DFT results

amorphous InGaZnO4 of low density (5.24 g/cm³), Zn atom (bonded to 3 O at 1.89 Å), defect-free, quenched sample 4; HSE06 on r²SCAN geometries (remark: such values missed their lab check; a learned potential made the glass); zinc-67 quadrupolar coupling C_Q: 56.2 MHz